Simulation summary

r²SCAN predicts that ordered Hf0.5Zr0.5MnFeP2 in C222, No. 21 has a mean distance from Hf to its 16 nearest neighbours of 2.919 Å.